Computed values

We ran r²SCAN with half a core hole on an O atom (neighbours Ga at 1.86 Å (which has 4 O), Ga at 1.88 Å (4 O), In at 2.07 Å (5 O)) in In-Ga-Zn oxide (amorphous, 3:2:1 metal atomic ratio) (defect-free, quenched sample 2, 1 eV broadening, energy scale calibrated to ZnO's measured peak) (remark: not checked against measurements; a learned potential made the glass) and found that its O K-edge absorption intensity at the top of peak 1 of 3 (as a cross section) is 1.18 Mb, its O K-edge XAS intensity at the top of peak 2 of 3 (as a cross section) is 1.07 Mb and its O K-edge XAS peak height (absolute cross section, 3rd of 3 peaks) is 0.41 Mb.

We ran r²SCAN with a full core hole on an O atom (neighbours Ga at 1.86 Å (which has 4 O), Zn at 2.05 Å (5 O), Ga at 2.06 Å (3 O), In at 2.36 Å (5 O); 2.63 Å from the defect) at an O vacancy (charge 0; the missing O was bonded to 2 In, 1 Ga and 1 Zn; nearest metals Ga at 1.5 Å, Zn at 2.2 Å, In at 2.3 Å, In at 2.8 Å and Ga at 3.3 Å) in amorphous InGaZnO4 generated with a cooling rate of 270 K/ps (1 eV broadening, energy scale calibrated to ZnO's measured peak) (remark: not checked against measurements; a learned potential made the glass) and found that its O K-edge absorption intensity at the top of peak 1 of 3 (as a cross section) is 0.82 Mb, its O K-edge XAS intensity at the top of peak 2 of 3 (as a cross section) is 1.03 Mb and its O K-edge XAS peak height (absolute cross section, 3rd of 3 peaks) is 0.67 Mb.